Calculated properties

Within r²SCAN+rVV10, Cd$_3$TeO$_5$ (P2$_1$) is found to have a calculated E$_{gap}$ of 0.56 eV.